Computed values

At the scalar-relativistic PBE0 level, a neutral Ru atom interacting with a neutral Hg atom in vacuum (lowest-energy state found, zero impact parameter, as a function of c.m. collision energy) (remark: not checked against measurements) shows a r<sub>min</sub>(E = 1000 eV) of 0.743 Å and a r<sub>min</sub>(E = 3000 eV) of 0.545 Å.
At the r2SCAN meta-GGA level, a Pt-on-C substitution (PtC) in 4H-SiC (Wyckoff 2a site, 4-fold coordinated by Si, mean neighbour distance 1.89 Å) shows an unpaired electron number in the q = +2 state of 0.0, an unpaired electron number in the q = +1 state of 1, an unpaired electron number in the q = 0 state of 0.0 and a Pt local moment for q = +1 (PAW sphere) of 0.10 μB.